DFT results

When the Se_{N} defect in rhombohedral InTi3N (R-3m, no. 166) (substituted fraction x = 1/7) is calculated with r2SCAN meta-GGA, the cell length a is 6.024 Å, the cell length c is 7.369 Å, the average of the 6 shortest interatomic distances from the doping site is 2.432 Å and the ΔV_atom/V_atom is 5.529 %. When the Ag_{Pt} (q = 0) defect in hexagonal Ag3Pt2La (P6/mmm, no. 191) (36-atom simulation cell, with respect to the elemental phases) is calculated with r2SCAN meta-GGA, the E_f is 0.59 eV. We ran PET-OMAD-S (machine-learned potential) on triclinic Bi2LaBa7Se4 (P1, no. 1) (widely separated impurity pair) and found that its defect pairing energy (negative when pairing is favourable) is -0.122 eV. We ran DFT (PBEsol) on the Rh_{Ge} defect (site 2 of 2) in α-germanium nitride (substituted fraction x = 1/12) and found that its substitution energy E_sub is 4.24 eV.